DFT results

HSE06 hybrid DFT gives tellurium replacing silicon at the interface between MoSi2(110) and Si(111) (1.95×10¹⁴ cm⁻²) (remark: the contact is strongly strained; a lone dopant may differ; an idealized interface; the same calculation in r2SCAN failed its lab check) a total energy with the impurity replacing Si in the interior of Si minus that with it at the main interface site of 1.70 eV, a substitutional impurity energy in the third atomic plane of silicon, referenced to the principal interface site of 1.79 eV, an energy of the dopant on an interfacial Si site with respect to the main interface site of 0.06 eV, a ΔE vs. main interface site (Si site, MoSi2 atomic layer 1) of 0.00 eV and an energy difference ΔE (Si site in the bulk-like region of MoSi2 minus main interfacial site) of 3.45 eV. r²SCAN+rVV10 gives hexagonal TaB2 (10-11) covered by hexagonal YCu5 (11-21) an interface separation energy of 3.20 J/m2, a minimum interfacial distance of 2.05 angstrom and a contact potential Vc of -0.40 eV.